Computed values

When Na2PdCl4 (space group P4/ncc) is calculated with HSE06, the calculated minimum direct energy gap is 2.91 eV and the bandgap calculated with spin–orbit coupling (SOC) is 2.88 eV.
When double perovskite LiBa₂ReO₆ is calculated with HSE06, the calculated minimum direct energy gap is 3.30 eV, the bandgap calculated with spin–orbit coupling (SOC) is 3.22 eV and the calculated E_g^dir (with SOC) is 3.27 eV.
We ran HSE06 on monoclinic Cs₃Rb₂UO₆ (space group C2/m) and found that its calculated minimum direct energy gap is 0.88 eV.
When triclinic CoOs₂F₁₂ (space group P1̄) is calculated with r²SCAN+U+rVV10, the calculated minimum direct energy gap is 2.01 eV and the bandgap calculated with spin–orbit coupling (SOC) is 1.70 eV.
When monoclinic K₂MoBr₄Cl₂ (space group C2/m) is calculated with HSE06, the calculated minimum direct energy gap is 1.59 eV.
We ran HSE06 on Li2Ni2PdO6 (space group C2/m) and found that its calculated minimum direct energy gap is 2.33 eV.
When CsBi3S5 (space group Pnma) is calculated with HSE06, the calculated minimum direct energy gap is 2.05 eV, the bandgap calculated with spin–orbit coupling (SOC) is 1.58 eV and the calculated E_g^dir (with SOC) is 1.65 eV.
When monoclinic C₁₃H₁₁BrO₂ (space group P2₁) is calculated with HSE06, the calculated minimum direct energy gap is 2.98 eV and the bandgap calculated with spin–orbit coupling (SOC) is 2.85 eV.
We ran HSE06 on C4H8ClNO2S (space group P21/c) and found that its calculated minimum direct energy gap is 4.57 eV and its bandgap calculated with spin–orbit coupling (SOC) is 4.56 eV.
When tetragonal Fr₂YbI₄ (space group I4/mmm) is calculated with HSE06, the calculated minimum direct energy gap is 3.04 eV, the bandgap calculated with spin–orbit coupling (SOC) is 2.43 eV and the calculated E_g^dir (with SOC) is 2.43 eV.
We ran HSE06 on Mg2MnTaO6 (space group P21/m) and found that its calculated minimum direct energy gap is 2.36 eV and its bandgap calculated with spin–orbit coupling (SOC) is 2.35 eV.
When tetragonal NiFeSe₂ (space group P4̄m2) is calculated with HSE06, the calculated minimum direct energy gap is 1.03 eV.
We ran HSE06 on monoclinic ScOsO₄ (space group P2₁/c) and found that its calculated minimum direct energy gap is 2.21 eV.
We ran HSE06 on K3InCl6 (space group P21/c) and found that its calculated minimum direct energy gap is 5.02 eV and its bandgap calculated with spin–orbit coupling (SOC) is 5.02 eV.
When Ca3CoO6 (space group C2) is calculated with HSE06, the calculated minimum direct energy gap is 1.56 eV.
When PbCoBr4 (space group Cmcm) is calculated with HSE06, the calculated minimum direct energy gap is 3.38 eV and the bandgap calculated with spin–orbit coupling (SOC) is 3.13 eV.
When Sr3ZnNb2O9 (space group P-3m1) is calculated with HSE06, the calculated minimum direct energy gap is 4.63 eV and the bandgap calculated with spin–orbit coupling (SOC) is 4.32 eV.
We ran HSE06 on orthorhombic K₂La(NO₃)₅·2H₂O (space group Fdd2) and found that its calculated minimum direct energy gap is 5.62 eV and its bandgap calculated with spin–orbit coupling (SOC) is 5.62 eV.
We ran HSE06 on monoclinic U₃O₇S (space group Pm) and found that its calculated minimum direct energy gap is 2.26 eV.
We ran HSE06 on monoclinic RbAg(SeO₄)₂ (space group C2/m) and found that its calculated minimum direct energy gap is 2.18 eV and its bandgap calculated with spin–orbit coupling (SOC) is 2.14 eV.
When tetragonal RaHI (space group P4/nmm) is calculated with HSE06, the calculated minimum direct energy gap is 3.83 eV, the bandgap calculated with spin–orbit coupling (SOC) is 3.68 eV and the calculated E_g^dir (with SOC) is 3.68 eV.
When trigonal K₃Mg₂NiF₉ (space group P3̄m1) is calculated with HSE06, the calculated minimum direct energy gap is 6.61 eV.
When monoclinic Sm₂SeO₆ (space group P2₁/c) is calculated with HSE06 (remark: 4f levels left out), the calculated minimum direct energy gap is 5.03 eV.
When hexagonal Na₃Sr₃GaAs₄ (space group P6₃mc) is calculated with HSE06, the calculated minimum direct energy gap is 1.07 eV and the bandgap calculated with spin–orbit coupling (SOC) is 1.03 eV.